LAK on r²SCAN geometries predicts that a Zn atom (with a share of the trapped electrons; neighbours O at 1.85 and 2.33 Å; nearest metal Ga at 2.40 Å; 2.17 Å from the defect) at an O vacancy holding one H (charge -1; as H on metal; the missing O was bonded to 2 Ga and 1 Zn; nearest metals Ga at 1.7 Å, Ga at 2.0 Å, Zn at 2.2 Å, Ga at 3.6 Å and Ga at 3.6 Å) in amorphous Ga-Zn oxide (Ga:Zn = 1:1) (remark: such values missed their lab check; a learned potential made the glass; metals trap two of the electrons) has a quadrupole coupling C_Q of ⁶⁷Zn of -54.0 MHz and a field-gradient asymmetry η of 0.42.
harmonic transition-state theory on optB88-vdW//rev-vdW-DF2 predicts that the reaction Ni(dmap)2* → Ni(dmap)* + dmap* on Ni/Si-terminated NiSi(111) (dmap: 1-dimethylamino-2-propoxide) (remark: the same calculation in rev-vdW-DF2 missed its lab check on barriers) has a log10 of the forward rate constant in s⁻¹ (200 °C) of 10.0, a log10 of the forward rate constant in s⁻¹ (300 °C) of 10.5, a log10 of the forward rate constant in s⁻¹ (400 °C) of 10.8 and a log10 of the backward rate constant in s⁻¹ (300 °C, per site at unit coverages) of 2.8.
PBEsol on HSE06 geometries gives the W_Hf–Al_Zr complex in ZrHfO4 [Pc, No. 7] (polar orthorhombic phase, Hf and Zr in alternate (001) planes, charge -2, spin 3/2, about C1 symmetry, nucleus: Zr with 7 O at 2.05 to 2.24 Å, 3.42 Å from the atom with the most spin) (remark: hardly checked against measurements for such a metal; the isotropic part is numerically unsure by about 3 MHz; the isotropic part lacks core polarization) an isotropic ⁹¹Zr hyperfine coupling a of -6.55 MHz.
RPBE ΔSCF on r²SCAN+rVV10 geometries gives an N atom (bonded to 2 C and Hf, and to Cu of the surface; one of 3 alike) of intact adsorbed HfCp(NMe2)3 on clean Cu(111) (adsorbed at an areal density of 0.67/nm²) (remark: not checked against measurements) a core-level N 1s binding-energy shift (relative to N bonded to 2 C and Hf in gaseous HfCp(NMe2)3, a mean over 3 such atoms, after adding the adsorbate-free surface's work function) of 0.36 eV.
r²SCAN+rVV10 gives the Mo_i defect in CdMg3Te4 [P-43m, No. 215] (ordered phase of the alloy) a distance from the Mo atom to its nearest neighbour, Te (charge +3) of 2.99 Å, a distance from the Mo atom to its nearest neighbour, Te (charge +2) of 2.99 Å, a distance from the Mo atom to its nearest neighbour, Te (charge +1) of 2.87 Å and a distance from the Mo atom to its nearest neighbour, Cd (charge 0) of 2.71 Å.
transition-state theory on rev-vdW-DF2//r²SCAN+rVV10 predicts that the reaction Ge2H6(g) → GeH3* + GeH3* (dissociative adsorption; GeH3 goes to the Ge atom and GeH3 to the Ga atom) at the two atoms of one dimer (bare Ge and bare Ga) on otherwise H-covered Ge(001)-2×1 (2.56 nm² cell) (remark: r2SCAN+rVV10 missed its lab check on barriers) has a log10 of the rate of crossing the barrier in s⁻¹ (from the gas at 1 Torr, per free site, 300 °C) of -0.6, a log10 of the rate of crossing the barrier in s⁻¹ (from the gas at 1 Torr, per free site, 400 °C) of -0.2, a log10 of the rate of crossing the barrier in s⁻¹ (from the gas at 1 Torr, per free site, 500 °C) of 0.1, a log10 of the rate constant of crossing the barrier in s⁻¹ (from the adsorbed state, 300 °C) of 6.8, a log10 of the rate constant of crossing the barrier in s⁻¹ (from the adsorbed state, 400 °C) of 7.7 and a log10 of the rate constant of crossing the barrier in s⁻¹ (from the adsorbed state, 500 °C) of 8.3.
PBEsol ΔSCF on r²SCAN+rVV10 geometries gives a surface Ta atom (bonded to 10 Ta, and to Cl of the adsorbate; level with the adsorbate-free surface's top heavy atom; one of 7 alike) beside reacted MoCl5 (split into Mo (on Ta) and 5 × Cl (on Ta)) on clean Ta(110) (adsorbed at an areal density of 0.81/nm²) (remark: its lab check passed, but had no case like this; other products may be lower) a core-level Ta 4f7/2 binding energy (from the Fermi level, calibrated to one measured line) of 21.94 eV and a core-level Ta 4f7/2 binding-energy shift (relative to the substrate's own line) of 0.37 eV.
PBEsol predicts that the band of the bend of OH bonded to Si (one mode per cell) at the reacting site after the step O-H* + Hf(NEtMe)4 → O-Hf(NEtMe)3* + HNEtMe on OH/H-terminated Si(100)-(2×1) (one of each per dimer, all OH on the same side of the dimer row) (slab model with a cell area of 1.2 nm²) (remark: not checked against measurements; the product may have lower forms; rough, from few k-points) has an infrared intensity (per cell, summed over both in-plane directions) of 12 km/mol.
r²SCAN molecular dynamics predicts that the recoil ejection of H2O from the surface of α-cristobalite SiO2(101) with 4.9 nm⁻² of single (non-geminal) silanols and 1.2 nm⁻² of added HCl (1.63 nm² cell, 0 K, initial velocity along the outward normal given to the whole H2O unit, which is anchored by 1 O-Si bond and whose O sits 1.40 Å below the top atom) (remark: not checked against measurements; may be off, as the trajectory didn't conserve energy well; it passes close to another atom; the threshold for a recoil of one of its atoms alone could be quite different) has a threshold recoil energy of 7.07 eV and a ratio of the threshold recoil energy to the frozen-atom removal energy of 1.14.
r²SCAN+rVV10//rev-vdW-DF2 predicts that CH2CHCHCH2 adsorbed on Rh(100) (periodic surface cell of 1.16 square nanometres) has a mean adsorption energy per adsorbate (negative if bound) (0.9 per nm²) of -3.12 eV, a mean adsorption energy per adsorbate (negative if bound) (1.7 per nm²) of -3.08 eV, a mean adsorption energy per adsorbate (negative if bound) (2.6 per nm²) of -3.01 eV and a mean adsorption energy per adsorbate (negative if bound) (3.4 per nm²) of -2.91 eV.
r2SCAN gives (Be, Ge) co-doped layered hexagonal GaN with 8.33% Be and 8.33% Ge on the cation sites, layers held flat (unstressed, disorder represented by a single Ga40Be4Ge4N48 quasirandom cell) (remark: the same calculation in HSE06 missed its lab check) a theoretical band gap (counting any defect levels) of 1.74 eV.
r2SCAN predicts that an O vacancy near the interface of Al2SiO5 on GaN(0001) (1.1 Å into the amorphous Al2SiO5 from interface 2, the N face, (000-1), of GaN against Al2SiO5, at a site bonded to 2 Al + 1 Si, Fermi level at the VBM of GaN, against O2 molecules) (remark: one site in one model; not checked against measurements) has a formation energy (charge +1) of 4.42 eV and a formation energy (charge 0) of 5.70 eV.
PBEsol on HSE06 geometries gives the V_N–Be_Ga complex in alpha-GaN (charge +1, spin 1/2, about C3v symmetry, nucleus: Be with 3 N at 1.71 Å, part of the defect, 3.71 Å from the atom with the most spin) (remark: this charge is never the stable one) an isotropic ⁹Be hyperfine coupling a of -0.03 MHz, an axial ⁹Be hyperfine coupling b (A∥ = a + 2b) of -0.29 MHz, a quadrupole coupling eQVzz/h of ⁹Be of 2.07 MHz and a net spin on the atom (in its Voronoi cell) of 0.032 electrons.
optB86b-vdW on r²SCAN geometries predicts that platinum diffusion by exchange with a vacancy in RhSi [Pnma, No. 62] (at a Si lattice site with a paired Si vacancy, cell axes ordered b < a < c) (remark: not checked against measurements; an upper bound; activation energies built on it missed their lab check) has a migration barrier (along [010]) of 0.62 eV, a upper bound on the migration barrier (in all three dimensions) of 1.85 eV and a top of the highest hop in which the guest moves (above the lowest guest-vacancy pair) of 0.02 eV.
ωB97X-D3(BJ) predicts that the transition state of the gas-phase protolysis SiCl2(NH2)2 + NH3 → SiCl(NH2)3 + HCl (singlet path) has a Si-Cl distance (breaking bond) of 3.36 Å, a Si-Cl Mayer bond order (breaking bond) of 0.10, a H-N distance (breaking bond) of 1.29 Å, a H-N Mayer bond order (breaking bond) of 0.42, a Si-N distance (forming bond) of 1.78 Å and a Si-N Mayer bond order (forming bond) of 0.98.
r²SCAN+rVV10 + harmonic transition-state theory on rescaled r²SCAN geometries and vibrations predicts that Br migration by the interstitial mechanism in Ni2Si [Pnma] (at rest Br takes a site of Si and pushes that atom out, in the slowest direction, along [010]) (remark: not checked against measurements; the whole cell distorts with the interstitial, so it may depend much on the cell's size; the small cell strains the interstitial, raising its energy; the small cell strains the saddle, raising its energy; the whole cell distorts at a saddle, so it may depend much on the cell's size; one saddle of the network is mostly a move of host atoms, with an assumed prefactor; an unconverged hop may be higher; a lower path may have been missed; most of the impurity would be trapped at vacancies, so a measured diffusivity would be lower) has a log10 of the diffusivity in m²/s (100 °C) of -19.7, a log10 of the diffusivity in m²/s (400 °C) of -14.2, a log10 of the diffusivity in m²/s (800 °C) of -11.8, an activation energy of diffusion (Arrhenius slope at 400 °C) of 0.88 eV and a log10 of the diffusion prefactor D0 in m²/s (400 °C) of -7.6.